Computed values

Formula & Case & Functional & Remark & Result \\
\hline
2×1-reconstructed clean Si(001) & reaction C2H4(g) → C2H4* (addition to dangling bonds; one C atom bonds to each site) at neighbouring atoms of two dimers in one row (bare Si and bare Si), surface supercell of 2.36 nm² & HSE06-D3(BJ)//r2SCAN+rVV10 & r2SCAN+rVV10 missed its lab check on barriers; a state with two lone dangling bonds may have a lower, spin-polarized form & ΔE‡ (from the adsorbed state) 0.25 eV; transition-state energy relative to the separated reactants -0.61 eV; reverse barrier 1.62 eV \\
Ge(001)-(2×1) with all other surface sites capped by H & reaction Cl* + H* → HCl(g) (recombinative desorption; both atoms leave one Ge atom) with both atoms from the first of two neighbouring top atoms that aren't dimerised (GeH-Cl and SnH-H), surface supercell of 2.56 nm² & r2SCAN+rVV10 & this method missed its lab check on barriers & reaction barrier 1.91 eV; E$_a$,rev (from adsorbed products) 0.87 eV \\
amorphous Al2O3 with 7.2 OH per nm² & reaction C2H5O* + H2 → C2H6O + H* at a full inhibitor layer of iodoethane (bound by EtI + H* → C2H5* + HI; 4.5 per nm²), 1.11 nm² cell & rev-vdW-DF2//r2SCAN+rVV10 & r2SCAN+rVV10 missed its lab check on layers' densities and losses; a lower path may exist; one patch of a glass that a learned potential made; the slab has a lower form & barrier height measured from the adsorbed state 1.68 eV; transition-state energy relative to the separated reactants 1.56 eV \\
otherwise H-covered Si(001)-(2×1) with SB steps (rebonded) & reaction SiH3CH3(g) → SiH2CH3* + H* (dissociative adsorption; SiH2CH3 goes to the Ge atom and H to the Si atom) at two neighbouring rebonded atoms at a step's foot (bare Si and bare Ge), surface supercell of 4.73 nm² & HSE06-D3(BJ)//r2SCAN+rVV10 & r2SCAN+rVV10 missed its lab check on barriers & ΔE‡ (from the adsorbed state) 0.27 eV; transition-state energy relative to the separated reactants -0.41 eV; reverse barrier 2.08 eV \\
SiOCH, modeled as methylated amorphous SiO$_2$ with 2.8 Si-CH$_3$ and 1.4 OH per nm² & reaction aniline → NHPh* + H* (by N-H scission, opening one of the surface's Si-O bonds), supercell area of 1.45 nm² & r2SCAN+rVV10 & this method missed its lab check on barriers; one patch of a glass that a learned potential made; the slab may have a lower form & barrier height measured from the adsorbed state 1.51 eV; transition-state energy relative to the separated reactants 0.58 eV \\
β-Si$_3$N$_4$(0001) bearing 6.0 NH$_2$ groups and 6.0 NH groups per nm² & reaction N-H* + RuCp2 → N-Ru(C5H5)* + CpH (first ligand exchange), surface supercell of 1.50 nm² & HSE06-D3(BJ)//r2SCAN+rVV10 & r2SCAN+rVV10 missed its lab check on barriers & ΔE‡ (from the adsorbed state) 2.85 eV; transition-state energy relative to the separated reactants 2.21 eV; E$_a$,rev (from adsorbed products) 0.62 eV; overall energy barrier including desorption (largest rise from any state to a later one) 3.34 eV \\
pristine W(110) & reaction nPrCOOH → C4H7O2* + H* (by C-H scission; nPrCOOH = butanoic acid), supercell area of 1.13 nm² & optB88-vdW//r2SCAN+rVV10 & r2SCAN+rVV10 missed its lab check on barriers; the adsorbed molecule has a nearly broken bond & barrier height measured from the adsorbed state 0.73 eV \\
clean InP(001)-2×4 with mixed dimers & reaction Ga(C2H5)3(g) → Ga(C2H5)2* + C2H5* (dissociative adsorption; Ga(C2H5)2 goes to the P atom and C2H5 to the In atom) at the two atoms of one dimer (bare In and bare P), 2.77 nm² cell & rev-vdW-DF2//r2SCAN+rVV10 & r2SCAN+rVV10 missed its lab check on barriers; a lower path may exist & ΔE‡ (from the adsorbed state) 0.44 eV; transition-state energy relative to the separated reactants -0.47 eV; reverse barrier 0.74 eV \\
otherwise clean (10-10)-oriented AlN surface & reaction Cl* + H* → HCl(g) (recombinative desorption) at two bonded surface atoms (Al-Cl and N-H), surface supercell of 1.23 nm² & RPBE//r2SCAN+rVV10 & r2SCAN+rVV10 missed its lab check on barriers; no saddle was found & reaction barrier 2.89 eV \\
clean (100)-oriented TiN surface & reaction CHO2* → CHO* + O* at a full inhibitor layer of HCOOH (bound by HCOOH → CHO2* + ½ H2; 5.6 per nm²), supercell area of 1.78 nm² & rev-vdW-DF2//r2SCAN+rVV10 & r2SCAN+rVV10 missed its lab check on layers' densities and losses & activation energy barrier 2.43 eV \\
pristine Mo(110) surface & reaction MoO2Cl2 → MoOCl2* + O* (dissociative adsorption), surface supercell of 1.12 nm² & RPBE//r2SCAN+rVV10 & r2SCAN+rVV10 missed its lab check on barriers; a lower path may exist; other bonds change too & barrier height with respect to the start of the path 0.08 eV; transition-state energy relative to the separated reactants -2.55 eV; reverse barrier 0.38 eV \\
SnF$_4$ (001) & ligand transfer F* + SiHCl(CH3)2 → Cl* + SiHF(CH3)2, which hands Cl to a top Sn atom (originally bonded to 6 F), cell area 1.65 nm² & HSE06-D3(BJ)//r2SCAN+rVV10 & r2SCAN+rVV10 missed its lab check on barriers; a higher saddle may lie on the way & barrier height measured from the adsorbed state 0.69 eV; transition-state energy relative to the separated reactants 0.41 eV; reverse activation barrier relative to the adsorbed products 1.61 eV \\
amorphous HfO2 with 6.7 OH per nm² & reaction O-H* + SiMe3(NMe2) → O-SiMe3* + HNMe2 (first ligand exchange), 1.19 nm² cell & r2SCAN+rVV10 & this method missed its lab check on barriers; one patch of a glass that a learned potential made; the saddle covers only part of the step & ΔE‡ (from the adsorbed state) 0.95 eV; transition-state energy relative to the separated reactants -0.17 eV; E$_a$,rev (from adsorbed products) 1.31 eV; overall energy barrier including desorption (largest rise from any state to a later one) 0.95 eV \\
Si$_{40}$O$_{40}$N$_{18}$C$_{10}$H$_{14}$ model of amorphous SiOCN with 11 at.% hydrogen & reaction Si-N + H2 → Si-H + H-N of one molecule with one Si-N bond, via the lowest-energy TS located among the bonds studied & r2SCAN on r2SCAN+rVV10 geometries & barely checked against measurements; the glass is a bond-switching model; probably about 0.2 eV too low, to judge by coupled cluster on molecules & ΔE‡ relative to the molecule's lowest minimum beside the bond 1.90 eV \\
otherwise clean (11-20)-oriented GaN surface & reaction H2(g) + CH3* → H* + CH4(g) (exchange with a surface group; the molecule's H atom bonds to the surface group's C atom, and the rest of the molecule stays on the surface) at a surface Ga atom, H* on an N next to the site, 1.14 nm² cell & HSE06-D3(BJ)//r2SCAN+rVV10 & not checked against measurements; a state may be no true minimum & ΔE‡ (from the adsorbed state) 1.26 eV; overall energy barrier including desorption (largest rise from any state to a later one) 1.26 eV \\
H/Si(001)-(2×1) with ε∥ = −3.0% & reaction Sn (second layer) + Si (top layer) → Sn (top layer) + Si (second layer) (direct exchange between the top two layers; the two bonded atoms swap places directly, with no adatom or vacancy to help), surface supercell of 2.22 nm² & HSE06-D3(BJ)//r2SCAN+rVV10 & not checked against measurements & reaction barrier 2.52 eV; reverse barrier 2.59 eV \\
(0001) surface of ruthenium carrying 4.0 Cl per nm² on the terrace & etch step *RuO3 + *Cl → RuO3Cl(g) (the Ru is an adatom, and takes Cl from the terrace), cell area 1.01 nm² & r2SCAN+rVV10 & not checked against measurements; a higher saddle may lie on the way; a lower path may exist; a structure isn't fully relaxed & activation energy E$_a$ 1.20 eV \\
Si(001) 2×1 surface, H-terminated away from the reaction site, with one C atom immediately beneath the site & reaction SiH2Cl2(g) → SiH2Cl* + Cl* (dissociative adsorption) at the two atoms of one dimer (bare Si and bare Si), surface supercell of 2.36 nm² & rev-vdW-DF2//r2SCAN+rVV10 & r2SCAN+rVV10 missed its lab check on barriers & ΔE‡ (from the adsorbed state) 0.07 eV; transition-state energy relative to the separated reactants -0.37 eV; reverse barrier 1.95 eV; max(E$_j$ − E$_i$) over all states i and later states j of the reaction path 0.07 eV \\
otherwise H-covered diamond(001)-2×1 & reaction CH3* → CH2* + H* (decomposition of an adsorbed fragment; the group's H moves to a surface C atom that is bonded to its site) at the two atoms of one dimer (C-CH3 and bare C), surface supercell of 1.01 nm² & r2SCAN+rVV10 & this method missed its lab check on barriers & reaction barrier 1.60 eV; reverse barrier 1.87 eV \\